Calculated properties

## otherwise clean silicon (001)-(2×1) surface whose top atomic layer is germanium, reaction GeH2* → Ge* + H2(g) (elimination from an adsorbed fragment; the group's H leaves with one of its own H atoms) bridging the two atoms of one dimer (Ge and Ge), lateral cell area of 2.36 nm²
r²SCAN+rVV10 results
remark: the surface rearranged as it relaxed
ZPE correction to Ea: -0.09 eV
ZPE contribution to the reaction energy, taken to the separated products: -0.13 eV

## α-cristobalite SiO2(101) with 4.9 single silanols per nm², reaction O-Si(OEt)3* + H2O → O-Si(OH)(OEt)2* + EtOH (co-reactant's ligand exchange; following O-H* + Si(OEt)4 → O-Si(OEt)3* + EtOH; the grafted Si is bonded to one O of the surface), 1.63 nm² cell
r²SCAN+rVV10 results
remark: the saddle covers only part of the step
zero-point vibrational contribution to the activation energy out of the adsorbed precursor state: -0.09 eV
ΔZPE of the transition state relative to the separated reactants: 0.02 eV